Computed values

* AuBiTe$_{4}$ in #10, neutral Au vacancy (V$_\text{Au}$), 24-atom cell, chemical potentials of the pure elements: PBEsol formation energy 0.72 eV
* ordered ZnS$_{0.25}$Se$_{0.25}$Te$_{0.5}$ in #38, neutral Zn vacancy (V$_\text{Zn}$) (next to 2 S and 2 Te), 32-atom cell, chemical potentials of the pure elements: LDA (remark: doubtful: it includes the strain energy of another functional's geometry) formation energy 2.38 eV
* ordered Sn$_{0.3}$Ge$_{0.3}$Si$_{0.4}$ in #8, neutral Sn vacancy (V$_\text{Sn}$) (next to 4 Si), 30-atom cell, chemical potentials of the pure elements: r2SCAN (remark: doubtful: it includes the strain energy of another functional's geometry) formation energy 1.53 eV
* Hf$_{3}$InN$_{4}$ in #221, neutral Hf vacancy (V$_\text{Hf}$), 32-atom cell, chemical potentials of the pure elements: LDA (remark: doubtful: it includes the strain energy of another functional's geometry) formation energy 2.71 eV
* TiMo$_{3}$N$_{4}$ in #187, neutral Ti vacancy (V$_\text{Ti}$), in-plane strain: +1.5% biaxial, plane: (0001), cell size: 32 atoms, μ$_{i}$ = μ$_{i}$(pure element): MACE-MPA-0 (machine-learned potential) formation energy 2.97 eV
* Rb$_{2}$Sn$_{2}$O$_{3}$ in #166, neutral Sn vacancy (V$_\text{Sn}$), 28-atom cell, chemical potentials of the pure elements: PBE formation energy 3.62 eV
* carbon (C) in #12, neutral single vacancy (V$_\text{C}$) (site 2 of 2), 36-atom cell, chemical potentials of the pure elements: PET-OMat-S (machine-learned potential) (remark: doubtful: it includes the strain energy of another functional's geometry) formation energy 7.40 eV
* TlBiSeTe in #160, neutral Bi vacancy (V$_\text{Bi}$), 28-atom cell, chemical potentials of the pure elements: PBE (remark: doubtful: it includes the strain energy of another functional's geometry) formation energy 2.32 eV
* Ga$_{2}$AlSb$_{3}$ in #156, neutral Al vacancy (V$_\text{Al}$), 24-atom cell, chemical potentials of the pure elements: r2SCAN formation energy 2.46 eV
* beta-tin nitride in #176, neutral native N interstitial (N$_\text{i}$), Sn-rich case, periodic cell with 28 atoms: PET-OMat-S (machine-learned potential) formation energy 0.61 eV
* NbWTe4 in P-6m2, neutral niobium vacancy (V_Nb), 24-atom cell, from the pure elements: rev-vdW-DF2 formation energy 2.48 eV
* ordered In$_{0.5}$Ga$_{0.25}$Al$_{0.25}$N in #6, neutral In antisite on the Ga site (In$_\text{Ga}$), 32-atom cell, chemical potentials of the pure elements: PBEsol formation energy 1.40 eV
* Bi4P2Te5Se in P3m1, neutral Te vacancy (site 2 of 5), 36-atom cell, from the pure elements: PW91 formation energy 1.36 eV
* BaSn$_{3}$ in #194, neutral Sn vacancy (V$_\text{Sn}$), Sn-rich case, periodic cell with 24 atoms: PBEsol formation energy 0.58 eV
* ilmenite-type zinc metatitanate, neutral Zn vacancy (V$_\text{Zn}$), 40-atom cell, chemical potentials of the pure elements: SevenNet-0 (machine-learned potential) formation energy 4.64 eV
* Rb$_{4}$GaVF$_{12}$ in #164, neutral O interstitial (O$_\text{i}$), 36-atom cell, chemical potentials of the pure elements: PBEsol formation energy 2.04 eV
* SnGeSi in #156, neutral Ge vacancy (V$_\text{Ge}$) (next to 4 Si), 24-atom cell, chemical potentials of the pure elements: r2SCAN+D3(BJ) formation energy 2.00 eV
* BiSb$_{3}$SeTe$_{5}$ in #8, neutral Sb antisite on the Te site (Sb$_\text{Te}$) (site 3 of 5), 30-atom cell, chemical potentials of the pure elements: PET-MAD-S 1.6+D3(BJ) (machine-learned potential) formation energy 0.79 eV
* ordered WGe$_{0.25}$Si$_{1.75}$ in #38, neutral Ge antisite on the W site (Ge$_\text{W}$) (next to 10 Si), 24-atom cell, chemical potentials of the pure elements: PBE formation energy 5.27 eV
* beta-tin silicon, neutral single vacancy (V$_\text{Si}$), 32-atom cell, chemical potentials of the pure elements: SCC-DFTB (tight binding) formation energy 1.25 eV; vs experiment: Si (Fd-3m): vacancy formation energy 3.6 eV (error 0.2 eV)
* PtNi$_{2}$ in #164, neutral Ni antisite on the Pt site (Ni$_\text{Pt}$), Pt-rich case, periodic cell with 27 atoms: PET-OMat-S (machine-learned potential) formation energy 0.03 eV
* InGaAlAs$_{3}$ in #44, neutral Al vacancy (V$_\text{Al}$), 30-atom cell, chemical potentials of the pure elements: r2SCAN formation energy 4.38 eV
* ordered Ge$_{0.375}$Si$_{0.625}$ in #156, neutral Ge vacancy (V$_\text{Ge}$) (site 3 of 3), Ge-rich case, periodic cell with 32 atoms: revTPSS (remark: doubtful: it includes the strain energy of another functional's geometry) formation energy 2.92 eV
* chlorargyrite (silver chloride), neutral Cl vacancy (V$_\text{Cl}$), Ag-rich case, periodic cell with 32 atoms: LDA formation energy 0.56 eV